Computed values

We ran DFT-r2SCAN on Ti4CuGe3 (I4/mcm) and found that its mean Bader basin volume (Ti) is 11.5 Å³, its mean Bader basin volume (Cu) is 13.5 Å³ and its mean Bader basin volume (Ge) is 20.9 Å³.
We ran DFT-r2SCAN on Sn₃IrRh₂Mg₃ (No. 189) and found that its states at the Fermi level per eV per atom of its element (Rh 4d) is 0.61, its states at the Fermi level per eV per atom of its element (Ir 5d) is 0.68, its states at the Fermi level per eV per atom of its element (Sn 5s) is 0.068 and its states at the Fermi level per eV per atom of its element (Sn 5p) is 0.39.